Calculated properties

α-SnO (P4/nmm), O vacancy next to a H interstitial | HSE06 (remark: the atom fills the vacancy) | binding energy (Fermi level at the valence band maximum, > 0 is attractive): 0.73 eV | binding energy (Fermi level in the middle of the gap, > 0 is attractive): 1.28 eV | binding energy (Fermi level at the conduction band minimum, > 0 is attractive): 1.28 eV | binding energy (neutral defects, > 0 is attractive): 1.28 eV
α-quartz GeO$_2$, Ge vacancy next to a H interstitial | HSE06 (remark: v_Ge–H_i(+1) can rearrange into a lower defect; v_Ge–H_i can rearrange into a lower defect; v_Ge can rearrange into a lower defect) | binding energy (Fermi level at the host's own trapped hole's level, > 0 is attractive): 1.52 eV
zincblende GaAs (F$\bar{4}$3m), Si dopant on an As site next to a Si dopant on an As site | r2SCAN | binding energy (Si$_{As}$ (q = -1) + Si$_{As}$ (q = -1) -> (Si$_{As}$–Si$_{As}$) (q = -2), > 0 is attractive): -0.28 eV
monoclinic InGaZnO$_4$ (P2/m), Sn dopant on an In site next to the In vacancy, an ordered alloy | r2SCAN (remark: the host may rearrange around Sn_In–v_In(+1); the host may rearrange around v_In(0)) | binding energy (Sn$_{In}$ (q = +1) + V$_{In}$ (q = 0) -> (Sn$_{In}$–V$_{In}$) (q = +1), > 0 is attractive): 0.24 eV
fluorite CaF$_2$, Y dopant on a Ca site next to the Ca vacancy | PBE0 (remark: the host may rearrange around Y_Ca–v_Ca(+1); the host may rearrange around v_Ca(0)) | binding energy (Y$_{Ca}$ (q = +1) + V$_{Ca}$ (q = 0) -> (Y$_{Ca}$–V$_{Ca}$) (q = +1), > 0 is attractive): 0.37 eV
monoclinic HfO2 (P21/c), La on Hf's site next to interstitial H | PBE0 (remark: the host may rearrange around La_Hf–H_i(+2); the host may rearrange around La_Hf(+1)) | binding energy (La$_{Hf}$ (q = +1) + H$_{i}$ (q = +1) -> (La$_{Hf}$–H$_{i}$) (q = +2), > 0 is attractive): 0.11 eV
α-Al$_2$O$_3$ (R$\bar{3}$c), Ca dopant on an Al site next to a La dopant on an Al site | r2SCAN (remark: the host may rearrange around Ca_Al–La_Al(+1)) | binding energy (Ca$_{Al}$ (q = 0) + La$_{Al}$ (q = +1) -> (Ca$_{Al}$–La$_{Al}$) (q = +1), > 0 is attractive): 0.63 eV
zircon (ZrSiO$_4$), N dopant on an O site next to a P dopant on a Si site | HSE06 (remark: N_O–P_Si(+5) may not be converged; the host may rearrange around N_O–P_Si(+5); the host may rearrange around N_O(+4)) | binding energy (N$_{O}$ (q = +4) + P$_{Si}$ (q = +1) -> (N$_{O}$–P$_{Si}$) (q = +5), > 0 is attractive): -1.85 eV
monoclinic ZrO$_2$, C dopant on an O site next to a N dopant on an O site | HSE06 (remark: C_O–N_O(+7) may not be converged; C_O(+6) may not be converged; a level of C_O–N_O may be missing) | binding energy (C$_{O}$ (q = +6) + N$_{O}$ (q = +1) -> (C$_{O}$–N$_{O}$) (q = +7), > 0 is attractive): 0.41 eV
beta-Ga$_2$O$_3$, S dopant on an O site next to a Li interstitial | r2SCAN (remark: S_O–Li_i(+5) may not be converged; S_O(+4) may not be converged; the host may rearrange around S_O(+4)) | binding energy (S$_{O}$ (q = +4) + Li$_{i}$ (q = +1) -> (S$_{O}$–Li$_{i}$) (q = +5), > 0 is attractive): -1.08 eV
diamond cubic Si, Se on a lattice site next to a N interstitial | HSE06 | binding energy (Se$_{Si}$ (q = +1) + N$_{i}$ (q = 0) -> (Se$_{Si}$–N$_{i}$) (q = +1), > 0 is attractive): 1.69 eV
4H-SiC, As dopant on a Si site next to a F interstitial | HSE06 | binding energy (Fermi level at the valence band maximum, > 0 is attractive): -0.36 eV | binding energy (Fermi level in the middle of the gap, > 0 is attractive): 0.52 eV | binding energy (Fermi level at the conduction band minimum, > 0 is attractive): 0.52 eV | binding energy (neutral defects, > 0 is attractive): 3.66 eV
wurtzite AlN, Zn dopant on an Al site next to the Al vacancy | r2SCAN (remark: Zn_Al–v_Al(+1) can rearrange into a lower defect; Zn_Al–v_Al can rearrange into a lower defect; v_Al can rearrange into a lower defect) | binding energy (Zn$_{Al}$ (q = 0) + V$_{Al}$ (q = +1) -> (Zn$_{Al}$–V$_{Al}$) (q = +1), > 0 is attractive): 0.13 eV
wurtzite GaN (P63mc), O on N's site next to S on N's site | r2SCAN | binding energy (O$_{N}$ (q = +1) + S$_{N}$ (q = +1) -> (O$_{N}$–S$_{N}$) (q = +2), > 0 is attractive): -0.43 eV
c-In$_2$O$_3$, F interstitial next to a F interstitial | HSE06 (remark: F_i–F_i(0) can rearrange into a lower defect; F_i–F_i can rearrange into a lower defect; F_i can rearrange into a lower defect) | binding energy (F$_{i}$ (q = 0) + F$_{i}$ (q = 0) -> (F$_{i}$–F$_{i}$) (q = 0), > 0 is attractive): 0.12 eV
zircon-type HfSiO$_4$, B dopant on a Si site next to a Si antisite on the Hf site | PBE0 | binding energy (B$_{Si}$ (q = 0) + Si$_{Hf}$ (q = 0) -> (B$_{Si}$–Si$_{Hf}$) (q = 0), > 0 is attractive): 1.46 eV | binding energy (B$_{Si}$ (q = -1) + Si$_{Hf}$ (q = 0) -> (B$_{Si}$–Si$_{Hf}$) (q = -1), > 0 is attractive): 1.09 eV | binding energy (B$_{Si}$ (q = -1) + Si$_{Hf}$ (q = -1) -> (B$_{Si}$–Si$_{Hf}$) (q = -2), > 0 is attractive): 0.46 eV | binding energy (B$_{Si}$ (q = -1) + Si$_{Hf}$ (q = -2) -> (B$_{Si}$–Si$_{Hf}$) (q = -3), > 0 is attractive): -0.37 eV
quartz (SiO$_2$) (P3$_2$21), Hf dopant on a Si site next to the Si vacancy | r2SCAN (remark: Hf_Si–v_Si(-4) can rearrange into a lower defect; Hf_Si–v_Si(-4) has rearranged away from the named sites; Hf_Si–v_Si(-4) may not be converged; Hf_Si–v_Si can rearrange into a lower defect; v_Si(-4) may not be converged) | binding energy (Hf$_{Si}$ (q = 0) + V$_{Si}$ (q = -4) -> (Hf$_{Si}$–V$_{Si}$) (q = -4), > 0 is attractive): 1.65 eV
monoclinic HfZrO$_4$ (Pc), La dopant on a Hf site next to an Y dopant on a Zr site, an ordered alloy | HSE06 | binding energy (La$_{Hf}$ (q = -1) + Y$_{Zr}$ (q = -1) -> (La$_{Hf}$–Y$_{Zr}$) (q = -2), > 0 is attractive): -0.09 eV
CuAu-I ordered InGaAs$_2$ (P$\bar{4}$m2), Te dopant on an As site next to the In vacancy, an ordered alloy | r2SCAN (remark: v_In can rearrange into a lower defect) | binding energy (Te$_{As}$ (q = +1) + V$_{In}$ (q = -1) -> (Te$_{As}$–V$_{In}$) (q = 0), > 0 is attractive): 0.83 eV | binding energy (Te$_{As}$ (q = +1) + V$_{In}$ (q = -2) -> (Te$_{As}$–V$_{In}$) (q = -1), > 0 is attractive): 1.08 eV
cubic C (Fd$\bar{3}$m), B on a lattice site next to a H interstitial | HSE06 | binding energy (Fermi level at the valence band maximum, > 0 is attractive): 2.60 eV | binding energy (Fermi level in the middle of the gap, > 0 is attractive): 1.49 eV | binding energy (Fermi level at the conduction band minimum, > 0 is attractive): -1.17 eV | binding energy (neutral defects, > 0 is attractive): 4.14 eV
cubic Y$_2$O$_3$ (Ia$\bar{3}$), Ge dopant on an Y site next to a Si dopant on an Y site | r2SCAN | binding energy (Ge$_{Y}$ (q = +1) + Si$_{Y}$ (q = +2) -> (Ge$_{Y}$–Si$_{Y}$) (q = +3), > 0 is attractive): 0.42 eV | binding energy (Ge$_{Y}$ (q = +1) + Si$_{Y}$ (q = +1) -> (Ge$_{Y}$–Si$_{Y}$) (q = +2), > 0 is attractive): 0.54 eV | binding energy (Ge$_{Y}$ (q = -1) + Si$_{Y}$ (q = +1) -> (Ge$_{Y}$–Si$_{Y}$) (q = 0), > 0 is attractive): 1.25 eV | binding energy (Ge$_{Y}$ (q = -1) + Si$_{Y}$ (q = -1) -> (Ge$_{Y}$–Si$_{Y}$) (q = -2), > 0 is attractive): 0.75 eV
wurtzite ZnO, Cl dopant on an O site next to a Sn dopant on a Zn site | HSE06 | binding energy (Fermi level at the valence band maximum, > 0 is attractive): -1.22 eV | binding energy (Fermi level in the middle of the gap, > 0 is attractive): -1.22 eV | binding energy (Fermi level at the conduction band minimum, > 0 is attractive): -0.42 eV | binding energy (neutral defects, > 0 is attractive): -0.42 eV
MgO (Fm-3m), N on O's site next to Na on Mg's site | HSE06 (remark: N_O–Na_Mg(+4) may not be converged; N_O(+4) may not be converged) | binding energy (Fermi level at the valence band maximum, > 0 is attractive): 2.25 eV
cubic AlAs, Be dopant on an Al site next to the As vacancy | HSE06 | binding energy (Fermi level at the valence band maximum, > 0 is attractive): 1.56 eV | binding energy (Fermi level in the middle of the gap, > 0 is attractive): 0.90 eV | binding energy (neutral defects, > 0 is attractive): 2.27 eV
Ge-I, Sn on a lattice site next to a Li interstitial | HSE06 | binding energy (Sn$_{Ge}$ (q = 0) + Li$_{i}$ (q = +1) -> (Sn$_{Ge}$–Li$_{i}$) (q = +1), > 0 is attractive): 0.03 eV
cubic BAs, As antisite on the B site next to a Be dopant on a B site | HSE06 | binding energy (Fermi level at the valence band maximum, > 0 is attractive): 0.91 eV | binding energy (Fermi level in the middle of the gap, > 0 is attractive): 0.83 eV | binding energy (Fermi level at the conduction band minimum, > 0 is attractive): 0.18 eV | binding energy (neutral defects, > 0 is attractive): 1.82 eV
rhombohedral LaAlO3 (R-3c), Ca on La's site next to a vacancy of La | PBE0 (remark: the host may rearrange around Ca_La–v_La(0)) | binding energy (Ca$_{La}$ (q = 0) + V$_{La}$ (q = 0) -> (Ca$_{La}$–V$_{La}$) (q = 0), > 0 is attractive): 1.27 eV
BN (F-43m), Be on B's site next to a vacancy of B | HSE06 (remark: Be_B–v_B can rearrange into a lower defect) | binding energy (Fermi level at the valence band maximum, > 0 is attractive): 0.64 eV | binding energy (Fermi level in the middle of the gap, > 0 is attractive): -0.61 eV | binding energy (neutral defects, > 0 is attractive): 0.89 eV
hexagonal La$_2$O$_3$, Hf dopant on a La site next to a N dopant on an O site | HSE06 (remark: the host may rearrange around N_O(+2)) | binding energy (Hf$_{La}$ (q = +1) + N$_{O}$ (q = +2) -> (Hf$_{La}$–N$_{O}$) (q = +3), > 0 is attractive): 0.57 eV
cuprite (Cu$_2$O), N dopant on an O site next to a H interstitial | HSE06 | binding energy (N$_{O}$ (q = -1) + H$_{i}$ (q = +1) -> (N$_{O}$–H$_{i}$) (q = 0), > 0 is attractive): 1.89 eV
cubic Sc$_2$O$_3$ (Ia$\bar{3}$), N dopant on an O site next to a N dopant on an O site | PBE0 | binding energy (N$_{O}$ (q = +1) + N$_{O}$ (q = +2) -> (N$_{O}$–N$_{O}$) (q = +3), > 0 is attractive): 3.80 eV | binding energy (N$_{O}$ (q = 0) + N$_{O}$ (q = +2) -> (N$_{O}$–N$_{O}$) (q = +2), > 0 is attractive): 3.89 eV | binding energy (N$_{O}$ (q = 0) + N$_{O}$ (q = +1) -> (N$_{O}$–N$_{O}$) (q = +1), > 0 is attractive): 2.99 eV | binding energy (N$_{O}$ (q = -1) + N$_{O}$ (q = -1) -> (N$_{O}$–N$_{O}$) (q = -2), > 0 is attractive): -0.26 eV
beta-Si$_3$N$_4$ (P6$_3$/m), P dopant on a Si site next to a P dopant on a Si site | r2SCAN (remark: P_Si–P_Si(-6) may not be converged; some electrons of P_Si–P_Si(-6) may be the host's own; some electrons of P_Si(-3) may be the host's own) | binding energy (P$_{Si}$ (q = -3) + P$_{Si}$ (q = -3) -> (P$_{Si}$–P$_{Si}$) (q = -6), > 0 is attractive): -1.78 eV